Simulation summary

We ran B3LYP-D4/C-PCM with no outer waters on [Ta(C2H2O3)(OH)4]- in aqueous media (distorted octahedral, singlet, ligand bound by 1 alcohol O and 1 carboxyl O; ligand, in any protonation state: glycolate) and found that its distance from the most positive H to its bonded O atom is 0.967 Å, its ZPE is 251.6 kJ mol⁻¹ and its Ta coordination number is 6.